DFT results

- amorphous gallium-zinc oxide (5:1 Ga:Zn), Ga atom (with a share of the trapped electrons; neighbours O at 1.84, 1.86 and 1.89 Å; nearest metal Ga at 2.83 Å; 1.71 Å from the defect) at an O vacancy (charge 0; the missing O was bonded to 2 Ga and 1 Zn; nearest metals Zn at 1.6 Å, Ga at 1.7 Å, Ga at 1.7 Å, Ga at 3.2 Å and Ga at 3.7 Å): LAK ΔSCF on r2SCAN geometries (remark: not checked against measurements; a learned potential made the glass) Ga 2p core-level binding energy shift relative to the Ga average in the defect-free film -0.08 eV
- beta-gallium oxide, nearest-neighbor In_Ga–Ga_i pair, charge +3, on the Ga site with 4 O at 1.84 to 1.87 Å and the Ga site with 6 O at 1.94 to 2.07 Å, atom: Ga with 4 O at 1.75 to 1.90 Å, part of the defect: HSE06 ΔSCF on r2SCAN geometries (remark: such values missed their lab check, which had only other elements) Ga 2p core-level shift with respect to the site-averaged pristine bulk value 1.80 eV